Calculated properties

ordered TiGe$_{0.5}$Si$_{1.5}$ in C222$_{1}$ by HSE06 → calculated band gap 0.00 eV
MnGaCr$_{4}$S$_{8}$ in F$\bar{4}$3m by HSE06 → calculated band gap 0.00 eV